Computed values

Compound & Symmetry & Functional & Remark & ΔH$_{mix}$ relative to NpS (Fm$\bar{3}$m) and NpO (Fm$\bar{3}$m) [meV/atom] \\
\hline
Np$_4$S$_3$O & Pm$\bar{3}$m, cubic & DFT (r2SCAN) & doubtful: the cell and its end members may not have kept one structure & 130.3 \\